Crystal & Symmetry & Functional & Density of states N(E) averaged over approximately E$_{F}$ ± 0.2 eV [states/eV per atom] \\
\hline
tetragonal rubidium scandium copper nitride (RbScCuN$_{2}$) & P$\bar{4}$m2 & LAK & 0.696 \\